orthorhombic CH10AlFN2O6P2 (space group Cmcm, No. 63), V_H, site (0, 0.52, 0.63), multiplicity 8, Wyckoff letter f by r2SCAN+rVV10 with HSE06 band edges -> emission FWHM at 300 K for hole capture in charge state -1 0.85 eV
zinc-blende ZnS (space group F-43m), Cu on Zn's site by HSE (remark: further charges may be stable) -> PL FWHM (300 K, electron capture, initial charge 0) 0.29 eV
cubic ZnSc2S4 (space group Fd-3m, No. 227), S_i by r2SCAN with HSE06 band edges -> PL FWHM (300 K, electron capture, initial charge +1) 0.38 eV
monoclinic LaV3O9 (space group P21/m, No. 11), F_O, Wyck. 4f, x/a = 0.28, y/b = 0.11, z/c = 0.78 by r2SCAN with HSE06 band edges -> emission FWHM at 300 K for hole capture in charge state 0 0.64 eV
cubic NaBa4Sb3O12 (space group Im-3m, No. 229), K_Ba by r2SCAN with HSE06 band edges (remark: further charges may be stable) -> PL FWHM (300 K, electron capture, initial charge 0) 0.62 eV
monoclinic MgBe2Te3 (space group Cc, No. 9), F_Te, at (0.36, 0.4, 0.1), Wyckoff 4a by r2SCAN+rVV10 with HSE06 band edges -> emission FWHM at 300 K for hole capture in charge state -1 0.52 eV
hexagonal Ba3(BO3)P (space group P63/mmc, No. 194), C_P by r2SCAN with HSE06 band edges -> emission FWHM at 300 K for hole capture in charge state -1 0.46 eV
cubic YSc3O6 (space group Ia-3, No. 206), Sc_i by r2SCAN with HSE06 band edges (remark: further charges may be stable) -> emission FWHM at 300 K for hole capture in charge state +2 0.57 eV